Calculated properties

Q: What does LDA (VWN) give for a (110)-oriented surface of potassium sodium antimonide (KNa2Sb) (Fm-3m, No. 225) (10.9 Å thick layer) (remark: doubtful: it includes the strain energy of another functional's geometry)?
A: The surface energy is 0.42 J/m^2.

Task: estimate the PET-OMat-S (machine-learned potential) result for a (010)-oriented surface of IrNi5Zn6 intermetallic (Cmmm, No. 65) (18.3 Å thick layer).
Answer: surface energy 1.54 J/m^2

Task: estimate the DFT-PBEsol result for a (10-10)-oriented surface of HfCoAl intermetallic (P-62m, No. 189) (5.9 Å thick layer).
Answer: surface energy 2.43 J/m^2

Task: estimate the r²SCAN+rVV10 result for a (10-10)-oriented surface of Sc3CoAl3Sn2 intermetallic (P-62m, No. 189) (18.0 Å thick layer).
Answer: surface energy 1.27 J/m^2

Q: What does DFT-PBEsol give for a (100)-oriented surface of magnesium zinc tungsten nitride (MgZn2WN4) (I-42m, No. 121) (7.0 Å thick layer)?
A: The surface energy is 2.24 J/m^2.

Task: estimate the BEEF-vdW result for a (110)-oriented surface of VMnRuZn intermetallic (F-43m, No. 216) (8.3 Å thick layer) (remark: doubtful: it includes the strain energy of another functional's geometry).
Answer: surface energy 1.95 J/m^2

Q: What does HSEsol give for a (010)-oriented surface of potassium nitrite (KNO2) (P21/c, No. 14) (4.8 Å thick layer) (remark: doubtful: it includes the strain energy of another functional's geometry)?
A: The surface energy is 0.20 J/m^2.

Task: estimate the MACE-MPA-0 (machine-learned potential) result for a (010)-oriented surface of Ag2SiSeTe2 (Cmc21, No. 36) (11.1 Å thick layer).
Answer: surface energy 0.16 J/m^2